DFT results

formula, space group, system, theory, remark, net spin magnetic moment per cell [μ_B], max. atomic spin moment ms [μ_B]
tetragonal SrTiO3, I4/mcm, "Bi substituting for Sr, 1 in 8", WC, doubtful, 0.009, 0.001
ordered Ga0.2Al0.8P0.4As0.6, Imm2, "Va_{Al}⁰ (site 2 of 4), supercell of 30 atoms", DFT (PBEsol), "doubtful: the moment doesn't fit the electron count, so bands are partly filled on this k-mesh", 0.565, 0.097
β-Si3N4, P63/m, "Pd substituting for Si, 1 in 18", mBJ, -, 2, 0.809
GaBa, R-3m, "O_{i}⁰, supercell of 28 atoms", r2SCAN meta-GGA, "doubtful: the moment doesn't fit the electron count, so bands are partly filled on this k-mesh", 1.25, 0.019